Computed values

With G0W0@ωB97X-D3(BJ)//ωB97X-D3(BJ), we obtain for gaseous Ta(OMe) (name: methoxotantalum) (remark: not checked against measurements) a binding energy of occupied level 7 (counted from the highest, with levels of like energy grouped) of 22.9 eV and a binding energy of occupied level 8 (counted from the highest, with levels of like energy grouped) of 31.2 eV.